First-principles data

formula, symmetry, functional, density [g/cm³], energy above competing phases [meV/atom], cohesive energy [eV/atom], measured
LaNbSe4, P-1, r²SCAN+rVV10, 5.81, 139, 5.02, -
K2O, P-62m, r2SCAN meta-GGA, 2.68, 44, 2.64, "K2O (Fm-3m): cohesive energy = 2.7338 eV per atom (0 K); K2O (phase not stated): density = 2.32 g/cm³ (293 K, cubic)"